With transition-state theory with Eckart tunneling on PW6B95-D3(BJ)//ωB97X-D3(BJ), we obtain for the reaction Ti(CH3)Cl3(g) + SiH4(g) → Ti(SiH3)(CH3)Cl2(g) + HCl(g) (remark: not checked against measurements) a log10 of the rate constant in cm³ molecule⁻¹ s⁻¹ (100 °C, high-pressure limit) of -39.3, a log10 of the rate constant in cm³ molecule⁻¹ s⁻¹ (200 °C, high-pressure limit) of -33.7, a log10 of the rate constant in cm³ molecule⁻¹ s⁻¹ (300 °C, high-pressure limit) of -30.0 and a log10 of the rate constant in cm³ molecule⁻¹ s⁻¹ (400 °C, high-pressure limit) of -27.4. With PW6B95-D3(BJ)//ωB97X-D3(BJ), we obtain for the gas-phase reaction NiCl2 + HCOOH → Ni(HCOO)Cl + HCl (remark: the same calculation in ωB97M-V missed its lab check on activation energies; the saddle lies below the separated products) an activation enthalpy at 298 K (from separated reactants, triplet path) of -20.7 kJ/mol. With harmonic transition-state theory on RPBE//rev-vdW-DF2, we obtain for surface decomposition of Si2H6* to SiH3SiH2* + H* on the Si termination of tetragonal-phase WSi2(112) (remark: the reactant is unbound in this method, so this means little) a log10 of the forward rate constant in s⁻¹ (200 °C) of 8.4, a log10 of the forward rate constant in s⁻¹ (300 °C) of 9.0 and a log10 of the forward rate constant in s⁻¹ (400 °C) of 9.4. Calculations on Mn at the (10-12)[1-210] symmetric tilt grain boundary in hcp Ru (substituting for Ru, 1.46 solute atoms per nm²) with PBEsol (remark: the functionals differ on the solute's moment) yield a magnetic moment of the Mn solute of 1.12 μB. With r²SCAN+rVV10, we obtain for the polar Pca2₁ phase of HfO2 with 12.5 cat.% Ce ((111) film, in-plane biaxial strain +2%, a single quasi-random Hf28Ce4O64 configuration) an effective coordination number of Ce of 6.7, a mean bond length of Ce of 2.280 Å, an effective coordination number of Hf of 6.6, a mean bond length of Hf of 2.144 Å, an effective coordination number of O of 3.3 and a mean bond length of O of 2.156 Å. Calculations on polar orthorhombic ZrO2 (space group 29) with cation-site Ba at 3.12% and compensating O vacancies on 1.56% of the O sublattice ((001) film, in-plane biaxial strain -2%, a single quasi-random Zr31BaO63 configuration) with r²SCAN+rVV10 (remark: not checked against measurements) yield a theoretical band gap (counting any defect levels) of 4.26 eV. Calculations on the unimolecular decomposition of MoO2I(g) to MoOI(g) and O(g) with ωB97M-V//ωB97X-D3(BJ) (remark: not checked against measurements) yield a bond dissociation energy at 0 K of 6.03 eV. With PBEsol, we obtain for wurtzite AlN with P on 2.08% of the anion sites (stress-free, Al48PN47 cell) a static permittivity perpendicular to c (at fixed strain) of 8.44 and a static permittivity along c (at fixed strain) of 10.11. Calculations on the reaction of Si(OSiH3)2(OH)–OH (model compound for SiO2) with HF and the H3O⁺ ion that cleaves the Si–O linkage in water (3 extra explicit H2O, [preassociated etchant] = 1 M, associative mechanism) with DLPNO-CCSD(T)/CBS//B3LYP-D4 plus ωB97M-V/SMD solvation (remark: this method missed its lab check) yield a Gibbs energy of the fifth transition state relative to the separated reactants (Si-O breaks, 25 °C) of 30.3 kJ/mol and a Gibbs energy of the product complex relative to the separated reactants (25 °C) of -4.1 kJ/mol. With r²SCAN+rVV10//rev-vdW-DF2, we obtain for Co/Si-terminated CoSi(100) with adsorbed SiH3N(CH3)2 (remark: the same calculation in rev-vdW-DF2 missed its lab check on binding energies; some starts fell apart, so it may be short-lived; the slab's lower magnetic state isn't used) a harmonic free energy of adsorption at 10 Pa (200 °C) of -0.92 eV, a harmonic free energy of adsorption at 10 Pa (300 °C) of -0.64 eV and a harmonic free energy of adsorption at 10 Pa (400 °C) of -0.35 eV. With scalar-relativistic PBE0, we obtain for an isolated pair of neutral Cr and Pd atoms (lowest electronic state found, relative to the separate atoms) (remark: not checked against measurements) an interaction energy (2 Å apart) of -0.476 eV and an interaction energy (2.2 Å apart) of -0.985 eV. With RPBE on rescaled rev-vdW-DF2 geometries, we obtain for an interstitial N atom beneath the C54-TiSi2(111) surface with Si termination (axes a < b < c, the most weakly bound atom of an adsorbed layer of 4.4 N atoms/nm² (3 per cell), with the others left on the surface, most stable site 2.15 to 4.3 Å deep) (remark: the same calculation in rev-vdW-DF2 missed its lab check on pure metals; the clean surface is partly reconstructed) an energy relative to N on the surface of 1.88 eV. Calculations on the gas-phase ion-pair formation e⁻ + BMe2(NHMe) → BMe2⁺ + NHMe⁻ + e⁻ with ωB97M-V//ωB97X-D3(BJ) (remark: not checked against measurements) yield a thermochemical threshold energy at 0 K of 11.10 eV. With scalar-relativistic LDA, we obtain for the isolated neutral Li–Na diatomic system (lowest electronic state found, relative to the separated-atom limit) (remark: not checked against measurements) an interaction energy (0.6 Å apart) of 76.84 eV, an interaction energy (0.7 Å apart) of 46.24 eV, an interaction energy (0.8 Å apart) of 28.16 eV, an interaction energy (0.9 Å apart) of 17.54 eV, an interaction energy (1 Å apart) of 11.27 eV and an interaction energy (1.1 Å apart) of 7.511 eV. Calculations on the gas-phase dissociation GeCl3(OPh)⁻ → GeCl3 + OPh⁻ with ωB97M-V//ωB97X-D3(BJ) (remark: not checked against measurements) yield a dissociation energy at 0 K of 2.44 eV. With r²SCAN+rVV10, we obtain for the etch step (*O)3Si(SH) + HF(g) → (*O)3SiF + H2S(g) (HF replacing SH) on hydroxylated (101) face of α-cristobalite (SiO2) bearing 4.9 Q³ silanols per nm² (1.63 nm² supercell) a Si-F distance at the transition state (a bond that the reaction forms) of 1.94 Å, a S-H distance at the transition state (a bond that the reaction forms) of 1.50 Å, a F-H distance at the transition state (a bond that the reaction breaks) of 1.30 Å, a Si-S distance at the transition state (a bond that the reaction breaks) of 2.31 Å and a lower bound on the transition state's imaginary frequency of 685 cm-1.